According to r²SCAN, FeAl in #123 has a magnetization μ_0M (r2SCAN) of 0.00 T.
In the lab, MgGeP2 (sphalerite, F-43m) shows a band gap of 2.0 eV. According to HSE, MgGeP₂ in #122 has a calculated bandgap of 2.11 eV.
At the r²SCAN level, the Tl₄SiS₄ (111̄) surface in #9 shows a surface energy per unit area of 0.10 J m-2.
As measured, MnO (Fm-3m) has a density of 5.37 g/cm³ (296 K). According to r²SCAN+U, wurtzite MnO has a mass per unit volume of 4.43 g/cc and a signed distance to the hull of all other phases (positive above) of -57 meV atom⁻¹.
According to r²SCAN, Sr2Cu2CoO2Se2 in I4/mmm has a ΔE_f of -1.52 eV atom⁻¹.
At the r²SCAN+rVV10 level, the wurtz-stannite Cu₂CdSiS₄ (010) surface shows a surface energy per unit area of 0.39 J m-2.
According to r²SCAN, Os₃Rh in #187 has a B_0 of 384 GPa.
According to PBEsol+DMFT at 600 K with a fixed double counting, CoGeAs in #14 has a magnetic-ion contribution to the states at the poorer edge of the DMFT gap (0 if there is no gap or a wide band sets it) of 0.00 %.
According to HSE, CsLiZnO₂ in #119 has a calculated bandgap of 4.15 eV.
At the r²SCAN+U level, the Ruddlesden-Popper Sr₃Fe₂O₆ (001) surface shows a surface energy per unit area of 0.75 J m-2.
According to r²SCAN+U+rVV10, FeOBr in #59 has a B_0 of 44 GPa.
At the r²SCAN level, SrCo₂Ge₂ in #139 shows a ΔE_f of -0.36 eV atom⁻¹.